Calculations on the gas-phase dissociative electron attachment e⁻ + PH(OH) → PH⁻ + OH with CCSD(T)//ωB97X-D3(BJ) (remark: not checked against measurements) yield a thermochemical threshold at 0 K of 2.77 eV.

Calculations on B on C's site next to interstitial F in 4H-SiC (P63mc) (in its lowest form at each charge) with HSE06 (remark: not checked against measurements) yield a lowest principal elastic dipole moment at charge +1 and EF = Ev (positive sign: defect expands the lattice) of 11.4 eV, a middle eigenvalue of the elastic dipole tensor, charge state +1, EF at the valence band maximum (positive for lattice expansion) of 17.5 eV and a P1 in the +1 charge state for EF = Ev (elastic dipole principal values ordered P1 ≥ P2 ≥ P3, positive for dilatation of the crystal) of 29.8 eV.

With r2SCAN, we obtain for an O atom (bonded to 1 In, 1 Ga and 1 Zn; 2.57 Å from the defect) at interstitial H (charge -1; as a hydroxyl; nearest metals Zn at 2.5 Å, Ga at 2.5 Å, In at 2.6 Å, In at 2.7 Å and Zn at 3.0 Å) in underdense amorphous InGaZnO₄ of density 5.24 g/cm³ (remark: such values missed their lab check; a learned potential made the glass; metals trap two of the electrons, and in HSE06 such forms are almost never as stable as charge +1; includes a lasting rearrangement of the glass) a ¹⁷O C_Q of 3.52 MHz and a ηQ of 0.30.

With ωB97M-V//ωB97X-D3(BJ), we obtain for gas-phase elimination of atomic chlorine from ZnClI⁺ yielding ZnI⁺ (remark: not checked against measurements) an energy change on dissociation at 0 K of 2.70 eV.